Computed values

mBEEF gives SnZnCu2Se2S2 (Cmm2) (remark: doubtful: it includes the strain energy of another functional's geometry) a Cu2ZnSnS4–Cu2ZnSnSe4 mixing energy (P-42m endmembers as reference) of 7.444 meV per atom.